## amorphous InGaZnO4 of low density (5.53 g/cm³), Ga atom (bonded to 4 O; 3.50 Å from the defect) at an O vacancy holding two H (charge 0; as two H on metals; the missing O was bonded to 1 In and 2 Ga; nearest metals Ga at 1.6 Å, In at 2.2 Å, Ga at 2.5 Å, Zn at 2.9 Å and Ga at 3.6 Å)
HSE06 on r²SCAN geometries results
remark: such values missed their lab check; a learned potential made the glass
quadrupole coupling C_Q of ⁷¹Ga: 12.8 MHz

## amorphous form of Ga2O3, Ga atom (bonded to 4 O; 3.83 Å from the defect) at an O vacancy holding one H (charge -1; as H on metal; the missing O was bonded to 3 Ga; nearest metals Ga at 1.7 Å, Ga at 1.9 Å, Ga at 2.3 Å, Ga at 3.4 Å and Ga at 3.6 Å)
LAK on r²SCAN geometries results
remark: such values missed their lab check; a learned potential made the glass; metals trap two of the electrons, and in HSE06 such forms are almost never as stable as charge +1
quadrupole coupling C_Q of ⁷¹Ga: 23.8 MHz